DFT results

Crystal  Space group  Functional  Remark  Result
CoMn2V3O8  R-3m  r2SCAN  -  density 4.96 g/cm³; energy above competing phases 33 meV/atom; cohesive energy 5.68 eV/atom
K4Bi3SbO12  P-1  r2SCAN  -  density 5.46 g/cm³; energy above competing phases 4 meV/atom; cohesive energy 3.75 eV/atom
Ir2As  Fm-3m  r²SCAN+rVV10  -  bulk modulus 268 GPa
Hf2RuPdAs2 (001) surface  I-42d  r2SCAN  may be polar  surface energy 1.8 J/m²
Li4La3Ag4As6  Cm  r2SCAN  -  volume 21 Å³ per atom
BaMgSbCl  R-3m  HSE06  -  complexity factor of the holes in HSE06 2.5; hole mass in HSE06, in the lightest direction 0.39 mₑ; least vertical distance from the holes' band to the next, near its edge, in HSE06 0.23 eV; assured complexity factor of the holes in HSE06 2.5; assured density-of-states mass of the holes in HSE06 1.08 mₑ
Ca7Ag24CuF48  Cmm2  r2SCAN  the magnetic order is undecided  magnetic moment 0.1 μB per atom
ordered InSb0.25As0.75 (332) surface  Cmcm  r²SCAN+rVV10  -  surface energy 0.5 J/m²
Sm2FeRh5B2  P4/mbm  r2SCAN  -  shear modulus 69 GPa; Young's modulus 184 GPa
Ac2MgZrTe6 (11-2) surface  P2_1/c  r²SCAN+rVV10  -  surface energy 0.6 J/m²
Cu2WTe4  P-42c  HSE06  -  theoretical least direct gap 1.19 eV; theoretical band gap with spin-orbit coupling 0.68 eV
ThTe4  P2_1/m  r²SCAN+rVV10  -  volume 38 Å³ per atom